## mercuric selenide [Pmn21, No. 31], (100) face, film 9.8 angstroms in thickness
hybrid DFT (HSE06) results
ionization potential: 5.61 eV
lab value: HgSe (F-43m): ionisation energy = 5.8 eV (photoelectric threshold)

## Cs2BiF6 [Fm-3m], (111) surface, 21.5 Å film
r2SCAN+SOC results
remark: doubtful: it includes the strain energy of another functional's geometry
surface energy: 0.07 J/m^2

## hexagonal Sb2Te [P-3m1], Sc substituting for Sb (site 1 of 3), 1 in 24
optB88-vdW results
remark: doubtful
electronic density of states near the Fermi level (within about 0.4 eV): 0.261 states/eV per atom

## cotunnite HfO2 [Pnma], Gd substituting for Hf, 25% Gd
DFT (r2SCAN) results
total spin moment m_s of the cell: 6 Bohr magnetons
largest local magnetic moment (spin contribution): 6.735 Bohr magnetons